BiTeF (#186) was studied in LDA, where its B0 equals 38 GPa.
Pd5Ga (#59) was studied in r2SCAN, where its B0 equals 181 GPa.
WMn2 (#227) was studied in MACE-MPA-0 (machine-learned potential), where its B0 equals 202 GPa.
Ga3Al3P4Sb2 (#156) (on the lattice of Ga3Al3P4As2) was studied in HSE06, where its B0 equals 103 GPa.
Within PBEsol, Pb2MgSi2O7 (#113) is found to have a B0 of 78 GPa.
BaRh3Sn2 (#191) was studied in PBEsol, where its B0 equals 118 GPa.
Within EAM (force field), NiCu5 (#65) (at 5 GPa) is found to have a B0 of 145 GPa.
Ta2Ni2GeSi (Pmc21) was studied in MACE-MPA-0 (machine-learned potential), where its B0 equals 224 GPa.
FePt6Pd (P4/mmm) was studied in EAM (force field), where its B0 equals 280 GPa.
Within PET-OMat-S (machine-learned potential), Hg2SeTe (#160) is found to have a B0 of 36 GPa.
Within r²SCAN+D3(BJ), HfSeHBr (#160) is found to have a B0 of 44 GPa.
Within MACE-MPA-0 (machine-learned potential), Ir5Pt (#123) is found to have a B0 of 390 GPa.
Within r2SCAN, TiV2Cr (#71) is found to have a B0 of 179 GPa.
Within r2SCAN, TaMn2Ga (Fm-3m) is found to have a B0 of 114 GPa.
Within PET-OMat-S (machine-learned potential), Sc2IrCrO8 (Cmmm) is found to have a B0 of 145 GPa.
SrSi4O9 (P-6c2) (on the lattice of BaSi4O9) was studied in SevenNet-l3i5 (machine-learned potential), where its B0 equals 117 GPa.